compound	symmetry	system	method	remark	E_vac − E_CBM [eV]
rhombohedral Hg2Cd3SeTe4(11-20) surface	R3m	4.5 Å film	DFT (r2SCAN)	-	3.52
monoclinic Cd2SrK2O4(010) surface	C2/m	5.6 Å film	DFT-PBEsol	-	2.39
ScAlO3	-	(010) film, about 8 Å thick (on the ordered crystal's own axes), with Ga for the outermost Sc	HISS+SOC	-	2.68
monoclinic TiCsTe2(001) surface	C2/c	8.8 Å film	hybrid DFT (HSE06)	-	3.72
Sb6S4Te5	-	2D form	DFT (r2SCAN)	doubtful	4.36
CsRbY2Se4	P-6m2	(11-20) surface, 6.3 Å film	N12-SX	-	1.77
hexagonal MgCsBr3(10-10) surface	P6_3/mmc	19.6 Å film	DFT (r2SCAN)	-	1.04
monoclinic Pt2Se3Te	C2/m	2D form, 2 layers	DFT (LDA)	-	4.80
cubic ThS2(110) surface	Fm-3m	11.7 Å film	PBEsol+SOC	-	2.99
Zr2Se3Te	Cc	sheet, 1 layer	r2SCAN+D3(BJ)	-	5.02
monoclinic AuKCl2(100) surface	C2/m	12.2 Å film	hybrid DFT (HSE06)	-	2.26
Cu2ZnI4	I-42m	(101) surface, 15.9 Å film	r2SCAN+D3(BJ)-ATM	-	2.97
FrZnI3	Cmc21	(010) surface, 14.7 Å film	DFT-PBEsol	-	2.85
Cs2NaScH6	Fm-3m	(110) surface, 12.5 Å film	LDA+SOC	-	2.73
tetragonal KCsS(100) surface	P4/nmm	10.1 Å film	r2SCAN+D3(BJ)	-	0.77
orthorhombic SnPb2S3(010) surface	Pmmn	12.4 Å film	BLYP	-	2.84
tetragonal CaSrGe(100) surface	P4/nmm	22.0 Å film	DFT (r2SCAN)	-	2.42
inverse perovskite Ba3GeO(100) surface	Pnma	15.1 Å film	DFT (r2SCAN)	-	1.52
monoclinic GaInS2(100) surface	P2_1/m	12.7 Å film	rVV10	-	4.18
orthorhombic Cu2LiKBr4(001) surface	I222	4.2 Å film	PBEsol+D3(BJ)	-	2.71
PtHfS3Se	-	P substitutional on Se in a sheet, 16.7% P	HSEsol	doubtful	5.31
tetragonal ZnHg2CdS4(100) surface	I-42m	14.3 Å film	HISS+SOC	-	5.39
orthorhombic HgCdOSe(100) surface	Pca2_1	16.7 Å film	hybrid DFT (HSE06)	-	5.02
BiScTe3	-	neutral Sc monovacancy in a sheet, 35-atom cell	DFT (r2SCAN)	doubtful	5.80
rock-salt SrS	Fm-3m	(110) surface, 4.2 Å film	hybrid DFT (HSE06)	-	1.69
β-NaN3(10-10) surface	-	6.3 Å film	DFT (r2SCAN)	-	2.58
Ga2SSe2	Cm	(010) surface, 7.5 Å film	HSE12s	-	3.60
orthorhombic TaO2I	Cmcm	2D form, 2 layers	rev-vdW-DF2	-	5.01
orthorhombic NbLaO4(110) surface	Cmc2_1	7.6 Å film	DFT (LDA)	-	2.57
Si2Te	-	2D form	N12-SX	-	3.83
orthorhombic Ga2AsSb(100) surface	Pmn2_1	10.4 Å film	DFT (r2SCAN)	-	4.00
GeSiO4	P-421m	(001) surface, 5.6 Å film	HSE06@PBE	-	4.48